DFT results

GGA-PBE gives BaSrSbVO6 (space group Pm, #6) (remark: doubtful: the cell and its end members may not have kept one structure) a Ba2SbVO6–Sr2SbVO6 mixing energy (Pm endmembers as reference) of 7.302 meV atom⁻¹.
r2SCAN meta-GGA predicts that ordered Hf0.2Ti0.8N (space group C2/m, #12) has an electronic DOS in a window of about ±0.4 eV centered on the Fermi energy of 0.401 states/eV per atom.